Simulation summary

the aqueous cleavage of the Si-O bond of Si(OH)3-OH by H2PO4⁻, 3 further explicit waters, etchant at 1 mol/L, associative path; r2SCAN-D4/SMD//B3LYP-D4 (remark: this method missed its lab check); Gibbs energy change ΔG for forming the prereaction complex from the separated reactants at 25 °C: 1.6 kJ/mol; ΔG at 25 °C from the separated reactants to the first transition state (Si–O bond formation with hydrogen transfer): 50.2 kJ/mol; relative Gibbs energy of the intermediate adduct (25 °C, separated reactants taken as zero): 42.0 kJ/mol; Gibbs free energy of TS2 (Si–O bond cleavage) relative to the separated reactants at 25 °C: 49.4 kJ/mol; ΔG of the product complex vs. separated reactants (25 °C): -4.3 kJ/mol
bare RuAl(110), surface Ru atom (bonded to 6 Al and 4 Ru, and to I of the adsorbate; level with the adsorbate-free surface's top heavy atom; one of 6 alike) beside reacted TiI4 (split into I3Ti (on Al and Ru) and I (on Al and Ru)), coverage 1.00 per nm²; PBEsol ΔSCF on r2SCAN+rVV10 geometries (remark: its lab check passed, but had no case like this; its calibration, in a metal, may not carry over; other products may be lower); Ru 3d5/2 core-level binding energy (CLBE, Fermi-level reference, aligned to one measured peak): 278.58 eV
(0001) facet of LaF$_3$, ligand transfer F* + SiCl2(CH3)2 → Cl* + SiFCl(CH3)2, which hands Cl to a top La atom (originally bonded to 9 F), 1.33 nm² cell; transition-state theory on rev-vdW-DF2//r2SCAN+rVV10 (remark: r2SCAN+rVV10 missed its lab check on barriers; other bonds change too); log10 of the reaction rate per free site (s⁻¹) from the gas at 1 Torr and 150 °C: -1.3; log10 of the reaction rate per free site (s⁻¹) from the gas at 1 Torr and 250 °C: -0.9; log10 of the reaction rate per free site (s⁻¹) from the gas at 1 Torr and 350 °C: -0.6; log10 of the rate coefficient in s⁻¹ for crossing the activation barrier from the adsorbed state, 150 °C: 4.7; log10 of the rate coefficient in s⁻¹ for crossing the activation barrier from the adsorbed state, 250 °C: 6.1; log10 of the rate coefficient in s⁻¹ for crossing the activation barrier from the adsorbed state, 350 °C: 7.1
tetragonal (P42/nmc) HfO2 with Ca on 6.25% of the cation sites and compensating vacancies on 3.12% of the O sites, clamped to the polar phase's (111) plane at +2% biaxial strain, in its own lowest orientation, one quasi-random Hf30Ca2O62 cell; PBEsol (remark: not checked against measurements; the tetragonal cell is distorted, and is tetragonal only on average); mean electronic dielectric constant: 5.01
cyclo[CCCHCHCCHCHCH](ads) → CCHCHCHCCHCHC(ads) on Rh(111); RPBE//rev-vdW-DF2; activation energy from the adsorbed reactant: 1.00 eV
TiN in Fm-3m, free-standing 0.64 nm thick (100) film, 3 atomic layers, with 5.6 F atoms/nm² adsorbed in an ordered layer on the top face; RPBE on rescaled r2SCAN geometries; Fermi-level DOS normalized per conductor atom: 0.357 states/(eV atom)
W in Im-3m, Rh on W's site; PBEsol + defect scattering theory; dρ_0/dc (c → 0): 8.74 μΩ cm per at.%
gaseous Al(iBu)2, name: diisobutylaluminium; ωB97M-V//ωB97X-D3(BJ); E(cation, optimized) − E(cation, neutral geometry): -1.08 eV; E(anion, optimized) − E(anion, neutral geometry): -0.38 eV
gas-phase dissociative ionization e⁻ + Ga(NMe2)2 → Ga(NMe2)⁺ + NMe2 + 2 e⁻; PBE0-D3(BJ)//ωB97X-D3(BJ) (remark: not checked against measurements); 0 K thermochemical threshold energy: 8.29 eV
aqueous cleavage of the Sn-O bond of Sn(OH)3-OIn(OH)2(H2O) (a cluster model of an oxide of In, Ga, Zn or Sn, such as IGZO or ITO) by HF with H3O⁺, 3 further explicit waters, etchant at 1 mol/L, its parts already together, a path on which the metal first binds the new group; LC-ωPBE-D3(BJ)/SMD//B3LYP-D4 (remark: this method missed its lab check; the metal has fewer neighbors than in many solids, so may react far more easily than its film; the metal may hold too few waters; ωB97M-V's barriers on metals are below measured ones; forms with a further bridge, which can be much lower, were left out); activation free energy at 25 °C (largest rise from the reactants or any earlier minimum): 55.6 kJ/mol; log10(k$_{Eyring}$/s⁻¹) per bond at 25 °C with 1 mol/L pre-associated etchant: 3.0
Nb4CuSi in P4/mcc, r2SCAN structure; PBEsol; ρλ along the a axis at constant λ: 18.9 ×10⁻¹⁶ Ω m²; (ρ₀λ)_c, constant mean free path: 9.41 ×10⁻¹⁶ Ω m²; product of bulk resistivity and electron mean free path ρ$_{0λ}$ (constant λ, conductivity averaged over directions): 14.1 ×10⁻¹⁶ Ω m²
iridium monosilicide in Pnma, 0.2 at.% excess Si; PBEsol + transition-state theory with r2SCAN vibrations (remark: the same calculation in r2SCAN missed its lab check on diffusion in compounds; the perfect crystal would probably distort at 0 K; the crystal distorts easily, so it may depend on the cell; may not be converged with the cell's size; a lower path may exist); activation energy for net-transport (non-tracer) diffusion of Si along the c axis at 300 °C: 1.89 eV; log10 of the mass-transport (non-tracer) diffusion coefficient of Si along the c axis in cm²/s at 100 °C: -29.5; log10 of the mass-transport (non-tracer) diffusion coefficient of Si along the c axis in cm²/s at 300 °C: -20.6; log10 of the mass-transport (non-tracer) diffusion coefficient of Si along the c axis in cm²/s at 400 °C: -18.2
Mg-doped wurtzite ZnO with Mg on 50% of cation sites, (0001) film at +3% biaxial strain, one quasi-random Zn24Mg24O48 cell; r2SCAN+rVV10; V per cation: 23.69 Å^3; axial ratio: 1.462; internal parameter u averaged over the cell: 0.4090; average in-plane normal stress, (σ$_1$ + σ$_2$)/2, tension positive: 4.3 GPa
reaction Ni(CH2CHCH2)(Cp)* → Ni(CH2CCH2)(Cp)* + H* on Ni-terminated δ-Ni2Si(100) (axes b < a < c); rev-vdW-DF2 (remark: this method puts whole depositions too far uphill); reaction energy at infinite separation of the adsorbed species: 0.44 eV
aqueous cleavage of the Si-Si bond of Si(OSiH3)3-SiH3 (a cluster model of silicon under its native oxide) by HF, 3 further explicit waters, etchant at 1 mol/L, associative path; ωB97M-V/SMD//B3LYP-D4 (remark: this method missed its lab check); electronic energy ΔE of the prereaction complex referenced to the free reactants: -20.1 kJ/mol; electronic energy change from the isolated reactants to the first TS (silicon–fluorine bond formation and 2 hydrogen transfers): -5.2 kJ/mol; electronic energy of the first intermediate (adduct) relative to the separated reactants: -15.8 kJ/mol; ΔE$_{el}$(TS2, Si–Si cleavage) vs. separated reactants: 34.1 kJ/mol; electronic energy of the post-cleavage intermediate Int2 (new ligand on the central atom) relative to the separated-reactant asymptote: 18.9 kJ/mol; ΔE$_{el}$ of the H-transfer transition state TS3 vs. separated reactants: 21.2 kJ/mol
HCl on an a-HfO$_2$ slab with a surface density of 6.7 F per nm², coverage 0.84 per nm², reacted: split into Cl (on Hf) and H (on O), 1 Cl-H bond opened; rev-vdW-DF2//r2SCAN+rVV10 (remark: not checked against measurements; one small patch, and a learned potential made the glass; the surface is metastable, as it has a lower form; other products may be lower); ΔE$_{ads}$, reactive, from the gas phase (exothermic < 0): -1.15 eV
oxygen vacancy near the Si$_2$N$_2$O/Si(001) interface, 1.8 Å into the amorphous Si2N2O from interface 2, at a site bonded to 2 Si; HSE06 (remark: one site in one model); total spin magnetization in charge state +1: 1 Bohr magnetons; closest Si–Si distance across the vacancy at charge +1: 3.98 angstrom; largest atomic Hirshfeld spin population, on Si, charge state +1: 0.60 Bohr magnetons
pair of neutral Be and Tl atoms in vacuum, lowest electronic state found, relative to the separate atoms; scalar-relativistic LDA (remark: not checked against measurements; lacks spin-orbit coupling, which matters here); interatomic potential at 1.3 Å: 13.90 eV; interatomic potential at 1.4 Å: 9.166 eV; interatomic potential at 1.5 Å: 5.953 eV; interatomic potential at 1.6 Å: 3.775 eV; interatomic potential at 1.8 Å: 1.145 eV; interatomic potential at 2 Å: -0.233 eV
pair of neutral Na and Xe atoms in vacuum, lowest electronic state found, relative to the separate atoms; scalar-relativistic r2SCAN (remark: not checked against measurements); interatomic potential at 2 Å: 4.168 eV; interatomic potential at 2.2 Å: 2.184 eV; interatomic potential at 2.4 Å: 1.156 eV; interatomic potential at 2.6 Å: 0.627 eV; interatomic potential at 2.8 Å: 0.352 eV; interatomic potential at 3 Å: 0.205 eV
Ge dangling bond back-bonded to three Ge atoms near the Al$_2$O$_3$/Ge(001) interface, 0.6 Å into the Ge from interface 2, the lower (001) face of Ge against Al2O3, total charge 0, reaction: Ge• + H2 → Ge-H + H; r²SCAN (remark: one path at one site in one model; the released atom ends up bonded, not free; an end point may not be fully relaxed; not checked against measurements); E$_{IS}$ relative to neutral DB + H$_2$(g): 0.17 eV; E$_{TS}$ relative to neutral DB + H$_2$(g): 1.58 eV; ΔE$_{rxn}$ (separated reactants → separated products): 1.66 eV
gaseous SiMe3(nPr)⁺, doublet, cation of: trimethyl(propyl)silane; ωB97X-D3(BJ); zero-point vibrational energy: 5.538 eV
MoOBr$_3$* on Mo(110); rev-vdW-DF2; shortest Mo_ads–Mo_surf distance: 2.45 angstrom; minimum adsorbate–surface Br–Mo distance: 2.78 angstrom; minimum adsorbate–surface O–Mo distance: 2.10 angstrom; max. Mo-Br bond length (adsorbate): 2.77 angstrom; molybdenum–oxygen bond length in the adsorbate: 2.15 angstrom
aqueous-phase reaction of OH⁻ with SiF$_3$-SiH$_3$ (Si cluster model) that breaks the Si-Si bond, 3 further explicit waters, etchant at 1 mol/L, associative path; PBE0-D3(BJ)/SMD//B3LYP-D4 (remark: this method missed its lab check; in ωB97M-V/SMD it lies below a neighboring minimum, so is no barrier from that side); relative Gibbs energy of TS2 (2 H transfers, 25 °C, separated reactants = 0): 11.7 kJ/mol
InCp adsorbed on hydroxylated β-Ga2O3(010), with 5.8 terminal OH and 5.8 bridging OH per nm², coverage 0.73 per nm², intact; rev-vdW-DF2//r2SCAN+rVV10 (remark: not checked against measurements); E$_{ad}$ (negative values indicate attraction to the surface): -0.64 eV
surface-bound Si$_3$H$_8$ on silicon-terminated tetragonal WSi$_2$(112); rev-vdW-DF2; ΔZPE_ads: 0.01 eV; net QTAIM charge on the adsorbate: -0.05 e; ΔΦ$_{ads}$ at an area of 1.24 nm² per adsorbate: -0.06 eV; highest-frequency harmonic mode of the adsorbate: 2147 1/cm
Al(Me-amd)(C$_2$H$_5$)(ads) → Al(C$_2$H$_5$)(ads) + Me-amd(ads) on IrAl(110) (Al/Ir-terminated), Me-amd: N,N'-dimethylacetamidinate; harmonic transition-state theory on r2SCAN+rVV10//rev-vdW-DF2 (remark: the same calculation in rev-vdW-DF2 missed its lab check on barriers; the saddle has no imaginary mode on a rigid slab); log10 of the forward rate constant in s⁻¹ at 200 °C: 10.3; log10 of the forward rate constant in s⁻¹ at 300 °C: 10.8; log10 of the forward rate constant in s⁻¹ at 400 °C: 11.2; log10 k$_b$ (s⁻¹ per site, unit coverages) at 300 °C: 9.4
amorphous Al2O3 with 7.2 F per nm², reaction Al* + 3 F* + C2H6(g) → Al vacancy + AlF2(C2H5)(g) + HF(g) at a top Al atom (originally bonded to 2 O and 2 F), 1.11 nm² cell; ωB97M-V//r2SCAN+rVV10 (remark: r2SCAN+rVV10 missed its lab check on which materials etch; one patch of a glass that a learned potential made; the surface is metastable, as it has a lower form); total reaction energy per atom removed: 4.95 eV
the gas-phase reaction Nb(OtBu)5 → Nb(OH)(OtBu)4 + Me2C=CH2; transition-state theory on ωB97M(2)//ωB97M-V (remark: not checked against measurements); log10[k∞(200 °C)/s⁻¹]: -8.5; log10[k∞(300 °C)/s⁻¹]: -4.6; log10[k∞(400 °C)/s⁻¹]: -1.8
the reaction H2* → 2 H* on Si-terminated ZrSi2(021) (axes c < a < b); harmonic transition-state theory on optB88-vdW//rev-vdW-DF2 (remark: the same calculation in rev-vdW-DF2 missed its lab check on barriers); log10 of the forward rate constant in s⁻¹ at 200 °C: 10.1; log10 of the forward rate constant in s⁻¹ at 300 °C: 10.5; log10 of the forward rate constant in s⁻¹ at 400 °C: 10.9; log10 k$_b$ (s⁻¹ per site, unit coverages) at 300 °C: 2.1; log10 of the reactive sticking coefficient at 300 °C: -3.8
HZO in Pc, germanium interstitial migration, an ordered alloy, path: the lowest for long-range travel along one line, charge +4; r²SCAN (remark: a rival form or path lies close; not checked against measurements); lowest eigenvalue of the saddle-point elastic dipole tensor relative to the orientation-averaged ground state (positive for lattice expansion): -15.1 eV; intermediate principal value of the saddle-point elastic dipole tensor relative to the orientation-averaged ground state (positive = expansive): -7.0 eV; largest principal value of the saddle-point elastic dipole tensor relative to the orientationally averaged ground-state dipole tensor (positive for lattice expansion): 8.6 eV
near-interfacial dangling bond on a C atom that replaces a top-layer Si and bonds to three other C atoms in SiO$_2$-covered polar-face 4H-SiC (model 4), 0.9 Å into the 4H-SiC from interface 1, the Si face, (0001), of 4H-SiC against SiO2, total charge 0, reaction: C• + H2S → C-SH + H; HSE06 (remark: one path at one site in one model; the released atom ends up bonded, not free; not checked against measurements); E$_{IS}$ relative to neutral DB + H$_2$S(g): 1.50 eV; E$_{TS}$ relative to neutral DB + H$_2$S(g): 2.52 eV; E$_{FS}$ − E(DB⁰) − E(H$_2$S, gas): 0.20 eV
a 2-atom Cu cluster on β-Si3N4(10-10) with 4.5 NH2 and 4.5 NH per nm², lowest form found, unreacted with the surface; PBEsol (remark: the same calculation in r2SCAN+rVV10 missed its lab check; may include a change of the surface itself); island binding energy per atom with respect to well-separated adatoms (> 0 if bound): 1.09 eV; energy required to detach a single atom from the cluster onto the bare surface as an isolated adatom: 2.19 eV; ΔE per atom relative to bulk metal: 1.84 eV; energy released per atom on forming the adsorbed cluster from free gas-phase atoms (positive if exothermic): 2.23 eV